decomposition of surface-bound IrO(CH2CHCH2) to surface-bound Ir(CH2CHCH2) and oxygen adatom on Ir(100) by rev-vdW-DF2 => Ir-O distance in the transition state (breaking bond) 2.29 Å, magnitude of the transition state's imaginary frequency (rigid slab) 244 cm-1, net Bader charge on the adsorbate in the transition state -0.55 e, zero-point correction to the forward barrier 0.00 eV